DFT results

Mo2 O9 Sr1 Te1 (P2_1, no. 4) was studied in r2SCAN, where its theoretical density equals 5.11 g/cm³, its energy relative to competing phases equals 31 meV per atom and its atomization energy per atom equals 5.26 eV/atom. Ba1 O13 Ti6 (P-1, no. 2) was studied in r2SCAN+U, where its theoretical density equals 4.55 g/cm³ and its energy relative to competing phases equals 1 meV per atom. Within r2SCAN+U, Na6Cu9(PO4)8 (P-1) is found to have a theoretical density of 3.90 g/cm³ and an energy relative to competing phases of -6 meV per atom. Within r2SCAN, corundum-type Ti2O3 (R-3c) is found to have a theoretical density of 4.63 g/cm³, an energy relative to competing phases of -21 meV per atom, an atomization energy per atom of 6.74 eV/atom and a density of states at the Fermi energy of 0.21 per eV per atom. Experiment gives it a density of 4.6 g/cm³ (trigonal) and a cohesive energy of 6.641 eV per atom (heats of formation). Ga1 Ir2 Pr2 (C2/c, no. 15) was studied in r2SCAN, where its theoretical density equals 11.18 g/cm³, its energy relative to competing phases equals -29 meV per atom and its density of states at the Fermi energy equals 0.54 per eV per atom. Within r2SCAN, Eu3CdO (Pm-3m) is found to have a theoretical density of 7.57 g/cm³, an energy relative to competing phases of 2 meV per atom, an atomization energy per atom of 3.46 eV/atom and a density of states at the Fermi energy of 1.24 per eV per atom. Within r2SCAN, C3 Cr2 V2 (Cmcm, no. 63) is found to have a theoretical density of 6.12 g/cm³, an energy relative to competing phases of 81 meV per atom, an atomization energy per atom of 5.86 eV/atom and a density of states at the Fermi energy of 0.53 per eV per atom. Within r2SCAN, Hf1 O4 W1 (P-1, no. 2) is found to have a theoretical density of 10.21 g/cm³ and an atomization energy per atom of 7.13 eV/atom. Within r2SCAN, Au2 Ti1 (I4/mmm, no. 139) is found to have a theoretical density of 14.49 g/cm³, an energy relative to competing phases of 5 meV per atom, an atomization energy per atom of 4.33 eV/atom and a density of states at the Fermi energy of 0.41 per eV per atom. Within r2SCAN, C2 Ga1 Hf3 (P6_3/mmc, no. 194) is found to have a theoretical density of 11.61 g/cm³, an energy relative to competing phases of -8 meV per atom, an atomization energy per atom of 7.15 eV/atom and a density of states at the Fermi energy of 0.20 per eV per atom. Fe3 Si1 Zr2 (P6_3/mmc, no. 194) was studied in r2SCAN, where its theoretical density equals 7.15 g/cm³, its energy relative to competing phases equals -4 meV per atom, its atomization energy per atom equals 5.46 eV/atom and its density of states at the Fermi energy equals 0.43 per eV per atom. Within r2SCAN, CaNi2GeAs (I4mm) is found to have a theoretical density of 6.22 g/cm³, an energy relative to competing phases of 14 meV per atom, an atomization energy per atom of 4.29 eV/atom and a density of states at the Fermi energy of 0.60 per eV per atom. La2ZnGa3 (Fmmm) was studied in r2SCAN, where its theoretical density equals 6.39 g/cm³, its energy relative to competing phases equals 17 meV per atom, its atomization energy per atom equals 3.68 eV/atom and its density of states at the Fermi energy equals 0.55 per eV per atom. Within r2SCAN+rVV10, CeAg8Te6 (R-3) is found to have a theoretical density of 7.61 g/cm³, an energy relative to competing phases of 21 meV per atom and an atomization energy per atom of 3.33 eV/atom. Ir5 Ru4 (R-3m, no. 166) was studied in r2SCAN, where its theoretical density equals 18.12 g/cm³, its energy relative to competing phases equals 36 meV per atom, its atomization energy per atom equals 6.77 eV/atom and its density of states at the Fermi energy equals 0.93 per eV per atom. Ni2 S2 Tl1 (I4/mmm, no. 139) was studied in r2SCAN, where its theoretical density equals 6.97 g/cm³, its energy relative to competing phases equals 55 meV per atom, its atomization energy per atom equals 3.85 eV/atom and its density of states at the Fermi energy equals 0.66 per eV per atom. B1 Fe1 Si1 (Pnnm, no. 58) was studied in r2SCAN, where its theoretical density equals 4.83 g/cm³, its energy relative to competing phases equals 276 meV per atom, its atomization energy per atom equals 5.13 eV/atom and its density of states at the Fermi energy equals 0.08 per eV per atom. Ca1 Ge2 Rh2 (I4/mmm, no. 139) was studied in r2SCAN, where its theoretical density equals 7.27 g/cm³, its energy relative to competing phases equals -108 meV per atom, its atomization energy per atom equals 5.01 eV/atom and its density of states at the Fermi energy equals 0.28 per eV per atom. B2 S6 Sr3 (C2/c, no. 15) was studied in r2SCAN, where its theoretical density equals 3.07 g/cm³, its energy relative to competing phases equals -17 meV per atom and its atomization energy per atom equals 4.84 eV/atom. Within r2SCAN, Nb1 S1 (P-6m2, no. 187) is found to have a theoretical density of 6.64 g/cm³, an energy relative to competing phases of 83 meV per atom, an atomization energy per atom of 5.76 eV/atom and a density of states at the Fermi energy of 0.63 per eV per atom. Within r2SCAN, O9 Ta3 Y1 (P2_1/m, no. 11) is found to have a theoretical density of 8.01 g/cm³, an energy relative to competing phases of 1 meV per atom and an atomization energy per atom of 7.43 eV/atom. tetragonal Ruddlesden-Popper Sr3Hf2O7 was studied in r2SCAN, where its theoretical density equals 6.89 g/cm³, its energy relative to competing phases equals 27 meV per atom and its atomization energy per atom equals 6.68 eV/atom. Within r2SCAN, Heusler Co2MnSi (Fm-3m, no. 225) is found to have a theoretical density of 7.66 g/cm³, an energy relative to competing phases of -122 meV per atom, an atomization energy per atom of 4.83 eV/atom and a density of states at the Fermi energy of 0.28 per eV per atom. SrPt2 (Fd-3m) was studied in r2SCAN, where its theoretical density equals 13.27 g/cm³, its energy relative to competing phases equals -74 meV per atom, its atomization energy per atom equals 5.33 eV/atom and its density of states at the Fermi energy equals 0.67 per eV per atom. As measured, SrPt2 (Fd-3m) has a density of 13.65 g/cm³ (Cu2Mg type (C15)).